compound	case	theory	remark	result
La-doped wurtzite Al0.83Sc0.17N with La on 12.5% of cation sites	stress-free, one quasi-random Al34Sc8La6N48 cell, uniform polarization reversal through the layered hexagonal structure	DFT-LDA	the same calculation in r2SCAN+rVV10 missed its lab check; real films switch at far lower fields	intrinsic coercive field for forward switching, from the steepest slope of the energy path 20.6 MV/cm; intrinsic coercive field from the maximum slope of the switching path, backward 25.1 MV/cm
antipolar orthorhombic (Pbca) Hf0.5Zr0.5O2 with La on 6.25% of the cation sites, Ti on 3.12% of the cation sites and compensating vacancies on 1.56% of the O sites	stress-free, one quasi-random Zr15Hf14La2TiO63 cell	DFT (PBEsol)	not checked against measurements	shortest edge length of the pseudo-cubic unit cell 5.031 Å; b_pc (a_pc ≤ b_pc ≤ c_pc) 5.098 Å; pseudocubic long-axis length 5.248 Å
Pca2_1 Hf0.5Zr0.5O2 (100) slab in vacuum (5 cation layers)	polar axis c, Hf and Zr in alternate planes, bare	one-shot HSE06 on r2SCAN+rVV10 orbitals and geometries	this method missed its lab check; the k-mesh can miss a band edge	ionization energy from the bulk VBM at the positive polar surface 8.56 eV; ionization energy from the bulk VBM at the negative polar surface 8.69 eV
organosilicate glass (SiCOH) with CH2 as a quarter of its bridges (modelled as Si32C16O48H32)	reaction Si-C + H2O → Si-OH + H-C of one molecule with one Si-C bond, at one 1.84 Å bond picked for a low transition state, with the attacked Si bonded to 2 O and 2 C, and the leaving C to 2 H and 2 Si at angles of 105°, 113° and 122° to the bond, in the product	r2SCAN+rVV10	the glass is a bond-switching model	interatomic distance from the attacked Si center to the leaving-group C 3.29 Å; separation between the Si under attack and the incoming molecule's O 1.62 Å; distance between the attacking molecule's oxygen and the transferring hydrogen 2.44 Å; r(leaving C···transferred H) 1.09 Å